Calculated properties

bare Mo(110) substrate, ordered monolayer of the amine C12H27N (R-NH2 → RNH2*, R = dodecyl), coverage 4.09 molecules nm⁻², 2 per surface cell
functional: BEEF-vdW on rev-vdW-DF2 geometries
remark: not checked against measurements
ΔE_rxn per molecule (vs uncoated surface + gas, negative if favourable): -1.37 eV
work function of the surface without the monolayer: 4.80 eV

V_O defect in the interface region of a-Al2O3 on a-SiO2, 2.6 Å into the amorphous Al2O3 from interface 1, site bonded to 3 Al, EF at the VBM of amorphous Al2O3, vs. O2 molecules
functional: HSE
remark: one site in one model; not converged with the cell's size; not checked against measurements
E_f (q = -2): 16.71 eV

beta-Ga2O3 (C2/m), N on O's site next to Si on Ga's site, charge 0, on the O site with 4 Ga at 1.87 to 2.07 Å and the Ga site with 4 O at 1.84 to 1.87 Å, atom: O with 1 Si at 1.67 Å and 2 Ga at 2.04 Å, 1.7 Å from the defect
functional: r²SCAN ΔSCF
remark: such values missed their lab check
ΔEB(O 1s) relative to the same site in the perfect lattice: 0.58 eV
ΔEB(O 1s) relative to the perfect-crystal O site average: 0.35 eV
initial-state contribution to the O 1s core-level shift relative to the same site in the perfect crystal: 0.33 eV
screening contribution to the O 1s binding-energy shift with respect to the corresponding site in the pristine crystal: 0.25 eV

wurtzite-type AlN with lanthanum substituted on 33.3% of the cation sites, (0001) film, +2% biaxial strain, one Al32La16N48 SQS, single-domain
functional: r²SCAN+rVV10
remark: this method missed its lab check
out-of-plane d33,f of a substrate-clamped film: 5.83 pm/V

Si(100)-(2×1), with one NH2 and one H on each dimer, and every NH2 on the same side of the row, reaction N-H* + Si2Cl6 → N-Si(SiCl3)Cl2* + HCl (first ligand exchange; SiCl3 = trichlorosilyl), 1.18 nm² cell
functional: transition-state theory on r²SCAN+rVV10
remark: this method missed its lab check on barriers; the products lie above the transition state
log10 of the rate constant (s⁻¹) for reaction from the adsorbed state at 300 °C: 11.3
log10 of the rate constant (s⁻¹) for reaction from the adsorbed state at 400 °C: 11.5

Mo3Si (Pm-3n, #223), migration of the oxygen interstitial
functional: RPBE + harmonic transition-state theory on rescaled r²SCAN geometries and vibrations
remark: not checked against measurements
log10 of the diffusion coefficient in m²/s at 100 °C: -16.7
log10 of the diffusion coefficient in m²/s at 400 °C: -12.2
log10 of the diffusion coefficient in m²/s at 800 °C: -10.1
diffusion activation energy Q (from the slope of the Arrhenius plot at 400 °C): 0.75 eV
log10 D0 (D0 in m²/s, T = 400 °C): -6.6

SiH2(NEt2)2 adsorbed on Ru(0001), with a quarter layer of O in hcp hollows (2×2), coverage 0.57 per nm², intact
functional: vdW-DF2
remark: partly dissociated, with a bond stretched by over 18%; at best metastable, as a reacted form is lower in r2SCAN+rVV10; a bond of the surface opens
shortest bond from adsorbate Si to surface Ru: 2.38 angstrom

CHCC adsorbed on the Co/Si-terminated CoSi(100) surface
functional: rev-vdW-DF2
shortest C–Si bond length between adsorbate and surface: 1.85 angstrom
shortest C–Co bond length between adsorbate and surface: 1.98 angstrom
C-C bond length of the adsorbed species: 1.40 angstrom
intramolecular C–H bond length of the adsorbed species: 1.09 angstrom

ZrO2/SiO2 (IL)/Si(001), mean line of the regular Zr atoms inside the amorphous ZrO2 in a stack
functional: r²SCAN ΔSCF on HSE06 geometries
remark: one small model of the interface
difference of the Zr 3d binding energy from that of gaseous ZrF4 (the solid's counted from the valence band maximum of Si, and the gas's from the vacuum level): -8.44 eV

AlN (wurtzite), Zn content 8.33% and Ge content 8.33% of cation sites, zero external stress, random alloy modelled by one Al40Zn4Ge4N48 SQS
functional: r²SCAN
remark: the same calculation in r2SCAN+rVV10 missed its lab check
high-frequency relative permittivity ε∞ perpendicular to c: 4.42
ion-clamped dielectric constant parallel to c: 4.63

amorphous SiO2 surface with an OH density of 4.1 nm⁻², bis(ethylcyclopentadienyl)ruthenium adsorbed on a full inhibitor layer of 1,2,4-triazole (bound by triazole + OH* → C2H2N3* + H2O; 3.4 per nm²), 1.45 nm² of surface per supercell
functional: transition-state theory on optB88-vdW//r²SCAN+rVV10
remark: not checked against measurements; one patch of a glass that a learned potential made; the slab has a lower form; with estimated vibrations
Arrhenius E_des for intact molecular desorption at 250 °C: 0.90 eV
log10 of the rate coefficient for molecular desorption in s⁻¹ at 150 °C: 7.5
log10 of the rate coefficient for molecular desorption in s⁻¹ at 250 °C: 9.5
log10 of the rate coefficient for molecular desorption in s⁻¹ at 350 °C: 10.9

H interstitial near the SiO2/Si(001) interface (model 2), Δz = 1.9 Å into Si from interface 2, 2 Si bonded in the +1 state, 1 Si in the -1 state
functional: HSE
remark: one site in one model; this method missed its lab check
U_eff (q = 0): 0.21 eV